Formula	Symmetry	System	Theory	248 nm refractive index calculated with the HSE06 hybrid functional	HSE06 birefringence at 248 nm
MnAl₂Sb₂Te	P3m1	wavelength: 248	HSE06	2.47	0.512
KBaInMoO₆	F4̄3m	wavelength: 248	HSE06	2.68	0.000